[r²SCANh] Li3Ta3OS2F12 (P4/n): static dielectric constant = 5.6
[PBE0] SrN₃F (P6̄m2): static dielectric constant = 11.6
[r²SCANh] Au₂BaO₄ (I4₁/a): static dielectric constant = 9.7
[B3LYP] Au₂CaO₄ (I4₁/a): static dielectric constant = 10.8
[r2SCAN] t-aluminium trifluoride: static dielectric constant = 4.7 [expt.: AlF3 (R-3c): static permittivity 6]
[r2SCAN] ordered Ga₀.₇₅Al₀.₂₅N (Cm): static dielectric constant = 9.4
[r²SCAN0] Na4Hf3O7(O2) (P212121): static dielectric constant = 15.0
[PBE0] Hf₂Zn₂LuF₁₅ (R3c): static dielectric constant = 6.3